DFT results

Compound, Space group, System, Theory, net magnetization [μ_B/atom]
normal spinel MnGa2O4, -, -, DFT (PBEsol), 0.00
CrGe2S3, "Immm, no. 71", -, r2SCAN+rVV10, 0.67
InVTe4, "P-6m2, no. 187", alternating spin-up and spin-down (0001) planes, DFT-LDA, 0.00
FePtNi, "Imm2, no. 44", in the FeCoNi lattice, DFT (PBEsol), 0.96